formula & space group & method & calculated smallest direct band-gap energy E$_g$,dir [eV] & calculated SOC-corrected band gap [eV] \\
\hline
Ca$_3$GaSb$_3$ & Cmce & r2SCAN+rVV10 & 0.14 & 0.05 \\